{"formula": "C", "sg": "Fd-3m", "case": "In on C's site, net spin 1 μB at charge 0 and 0 μB at charge -1", "xc": "HISS", "remark": "such values missed their lab check", "vertical emission energy if radiative (electron capture at charge 0) [eV]": 3.92, "vertical photoionization energy (electron release from charge -1) [eV]": 4.34, "vertical emission energy if radiative (hole capture at charge -1) [eV]": 1.68, "vertical photoionization energy (hole release from charge 0) [eV]": 2.10}
{"formula": "Si2N2O", "sg": "Cmc21", "case": "Sb atom occupying a Si lattice site, total magnetic moment 1 μB for q = 0 and 0 μB for q = -1", "xc": "r2SCAN", "remark": "such energies were too low in their lab check", "vertical emission energy if radiative (electron capture at charge 0) [eV]": 1.69, "vertical photoionization energy (electron release from charge -1) [eV]": 4.17, "vertical emission energy if radiative (hole capture at charge -1) [eV]": 1.46, "vertical photoionization energy (hole release from charge 0) [eV]": 3.93}
{"formula": "bixbyite In2O3", "case": "N atom occupying an O lattice site paired with a missing In atom, 6-fold O-coordinated In site, mean distance 2.19 Å, total magnetic moment 0 μB for q = +2 and 1 μB for q = +1", "xc": "DD-r2SCAN", "remark": "it has rearranged away from the named sites; one charge is never the lowest (negative U); the host also self-traps holes; such values missed their lab check", "vertical emission energy if radiative (hole capture at charge +1) [eV]": 1.10}
{"formula": "ordered Hf0.5Zr0.5O2", "sg": "Pc", "case": "Mg atom occupying a Hf lattice site paired with a H interstitial, net magnetization 1 μB (q = 0), 0 μB (q = -1), metastable geometry for q = 0", "xc": "r2SCAN", "remark": "one charge is never the lowest (negative U); such energies were too low in their lab check", "vertical emission energy if radiative (electron capture at charge 0) [eV]": 2.90}
{"formula": "rutile TiO2", "case": "Ir atom occupying a Ti lattice site, total magnetic moment 3 μB for q = +2 and 2 μB for q = +1", "xc": "HISS", "remark": "depends on the cell's size; the host also self-traps holes; such values missed their lab check", "vertical emission energy if radiative (hole capture at charge +1) [eV]": 0.35, "vertical photoionization energy (hole release from charge +2) [eV]": 2.19}
{"formula": "3C-SiC", "sg": "F-43m", "case": "Co on Si's site, net spin 0 μB at charge +1 and 1 μB at charge 0", "xc": "HSE06", "remark": "a lower electronic state was found; such energies were too low in their lab check", "vertical emission energy if radiative (electron capture at charge +1) [eV]": 0.85, "vertical photoionization energy (electron release from charge 0) [eV]": 1.68, "vertical emission energy if radiative (hole capture at charge 0) [eV]": 0.55, "vertical photoionization energy (hole release from charge +1) [eV]": 1.38}
{"formula": "cubic CdTe", "case": "Os atom occupying a Cd lattice site, total magnetic moment 1 μB for q = +1 and 2 μB for q = 0", "xc": "r2SCAN", "remark": "the spin is unsure; such energies were too low in their lab check", "vertical emission energy if radiative (electron capture at charge +1) [eV]": 0.21, "vertical photoionization energy (electron release from charge 0) [eV]": 0.64, "vertical emission energy if radiative (hole capture at charge 0) [eV]": 0.53, "vertical photoionization energy (hole release from charge +1) [eV]": 0.96}
{"formula": "hexagonal La2O3", "sg": "P-3m1", "case": "Cr on La's site, net spin 4 μB at charge -1 and 5 μB at charge -2, in a metastable form at charge -1", "xc": "DD-r2SCAN", "remark": "one charge is never the lowest (negative U); the spin is unsure; such values missed their lab check", "vertical emission energy if radiative (electron capture at charge -1) [eV]": 0.08, "vertical photoionization energy (electron release from charge -2) [eV]": 2.61}